Calculated properties

Task: estimate the DFT-PBEsol result for a neutral beryllium-on-tungsten antisite defect in C14 Be₂W (supercell of 36 atoms, under tungsten-rich conditions).
Answer: energy of formation 2.70 eV

Q: What does DFT-HSE06 give for an yttrium dopant on a lanthanum site (3-fold site) in intermetallic La₅Pt₂Sn in Fmmm (1 out of 20)?
A: The D(E) averaged from about 0.4 eV below to about 0.4 eV above EF is 0.736 states/eV per atom.

Q: What does HSE06+D3 give for a 2D sheet of Pt₃PdS₈ (platinum palladium sulfide) in R3̄m (2-layer-thick film)?
A: The ionisation energy is 6.57 eV.

Q: What does MS0 give for the (112̄0) surface plane of NiF₃ (nickel(III) fluoride) in R3̄ (4.8 Å slab)?
A: The net magnetic moment μ is 0.25 Bohr magnetons per atom.

Q: What does MS0 give for the (0001) surface of Ta in P63/mmc (9.3 Å film)?
A: The D(E) averaged from about 0.2 eV below to about 0.2 eV above EF is 1.248 states/eV per atom.

Task: estimate the DFT-PBEsol result for a neutral iridium monovacancy in intermetallic TiIrAl₃ in Pm3̄m (30-atom supercell, elemental reference states).
Answer: energy of formation 3.47 eV

Task: estimate the DFT-r2SCAN result for Mg₂NiTe₃ (magnesium nickel telluride) in P6₃22 (remark: not the ground state; doubtful).
Answer: ΔHf -0.54 eV/atom

Task: estimate the DFT (LDA) result for a 2D sheet of GaSBr in Pmn2₁ (2-layer-thick film).
Answer: electron affinity (EA) 4.09 eV

Q: What does optPBE-vdW give for HfTi₄C₂N₃ in C2/m?
A: The D(E) averaged from about 0.4 eV below to about 0.4 eV above EF is 0.339 states/eV per atom.

Task: estimate the HISS result for Ti4Ni3PtGe4 in P-43m.
Answer: bulk modulus K 176 GPa

Q: What does OFR2 give for the (001) surface of ZnTa2O6 in P42/mnm (18.3 Å film) (remark: doubtful: it includes the strain energy of another functional's geometry)?
A: The surface energy per unit area is 2.09 J/m^2.

Q: What does DFT-r2SCAN give for Hf₅Ti₂C₃N₄ in R3m?
A: The unit cell dimension a is 3.185 angstrom and the lattice constant c is 54.40 angstrom.

Q: What does DFT-r2SCAN give for a neutral chromium-on-tellurium antisite defect (site 1 of 2) in CsCrTe₂ (cesium chromium telluride) in R3m (simulation box of 28 atoms)?
A: The mean outward relaxation of the nearest neighbours around the defect is 0.417 angstrom and the displacement d_max of the most displaced host atom is 0.426 angstrom.

Task: estimate the DSH result for a phosphorus dopant on an oxygen site in AlNbO₄ (aluminum orthoniobate) in F4̄3m (1 out of 16).
Answer: theoretical gap between the highest occupied and lowest unoccupied levels 4.822 eV and M_tot per cell 1 μB

Task: estimate the BEEF-vdW result for intermetallic MgIr₂In in Fm3̄m.
Answer: D(E) averaged from about 0.4 eV below to about 0.4 eV above EF 0.374 states/eV per atom

Q: What does DFT-PBEsol give for intermetallic MgYAu₂(110) surface in P4/mmm (4.8 Å slab)?
A: The surface energy per unit area is 0.95 J/m^2.